Computed values

RPBE predicts that C_S in 2H-WS₂ (No. 194) (2H polytype, at the measured lattice, charge -2, C3v symmetry, local vibrational mode: the 2nd highest of 3) has a harm. freq. of 603 cm-1.
rev-vdW-DF2 gives the band of the torsion of OH bonded to Hf (one mode per cell) at the reacting site after the step Hf-O-H* + Ti(OMe)4 → Hf-O-Ti(OMe)3* + MeOH (earlier: HfCl4 binds at O-H and loses Cl as HCl, then H2O replaces the grafted group's Cl with OH, releasing HCl (three times)) on Q³ α-cristobalite SiO₂(101) surface (4.9 SiOH nm⁻²) (1.6 nm² surface cell) (remark: such values missed their lab check in r2SCAN+rVV10; the product may have lower forms; less sure, as it couples to atoms that were held) a harm. freq. of 352 cm-1.
PBEsol at r2SCAN's lattice predicts that the Va_Zr-Si_Zr complex in monoclinic ZrO₂ (No. 14) (charge -4, C1 symmetry, local vibrational mode: the 2nd highest of 3, mainly a stretch of O-Si) (remark: its lab check passed, but had no case like this) has a harm. freq. of 996 cm-1.
rev-vdW-DF2 predicts that the band of the skeletal bend at N bonded to two C and Si (mixed with the torsion of CH3 bonded to C; skeletal bend at CH2 bonded to C and N; the 3rd highest in wavenumber of 3 such; one mode per cell) at the reacting site before the step O-SiH2(NEt2)* + H2O → O-SiH2(OH)* + HNEt2 (earlier: SiH2(NEt2)2 binds at O-H and loses NEt2 as HNEt2) on a-InGaZnO₄ (6.9 OH/nm²) (1.2 nm² surface cell) (remark: such values missed their lab check in r2SCAN+rVV10; one small patch, and a learned potential made the glass) has a harm. freq. of 301 cm-1.
r²SCAN predicts that Sc on Si's site next to Si on C's site in 4H-SiC (P63mc) (4H polytype, charge +3, Cs symmetry, local vibrational mode: the highest of 3, mostly of atoms other than the defect's Si, in a phonon gap) (remark: its lab check passed, but had no case like this) has a harm. freq. of 699 cm-1 and a harmonic frequency with the defect's ²⁸Si replaced by ³⁰Si of 699 cm-1.
r2SCAN+rVV10 predicts that a gain peak (mostly the C-H stretch of CH2 bonded to C and N) in the infrared difference spectrum (after less before, reacting groups only, field normal to the surface, 20 cm-1 line width) of the step Si-H* + Hf(NEt2)4 → Si-Hf(NEt2)3* + HNEt2 on Si(100)-(2×1), with one H on each dimer atom (1.2 nm² cell) (remark: the product may have lower forms) has a harm. freq. of 2946 cm-1.
PBEsol at r2SCAN's lattice predicts that the P_N-Mn_Ga complex in GaN (charge 0, C3v symmetry, local vibrational mode: the 2nd highest of 2, 2-fold degenerate, in a phonon gap) (remark: its lab check passed, but had no case like this) has a harm. freq. of 425 cm-1.
HSE06 at r2SCAN's lattice predicts that the C_N-B_Al complex in AlN (charge -1, Cs symmetry, local vibrational mode: the only one, shared by the defect's B and C) (remark: may lie within the host's longitudinal optical band) has a harm. freq. of 935 cm-1.